r2SCAN meta-GGA gives Pd20Au3Ge6 (#225) (remark: with spin-orbit coupling) an energy relative to competing phases of 71 meV per atom.
r2SCAN meta-GGA gives KV3Se3 (#11) an energy relative to competing phases of 22 meV per atom and a D(E_F) of 0.37 per eV per atom.
r²SCAN+rVV10 gives half-Heusler HfIrBi (#216) (remark: with spin-orbit coupling) an energy relative to competing phases of 49 meV per atom.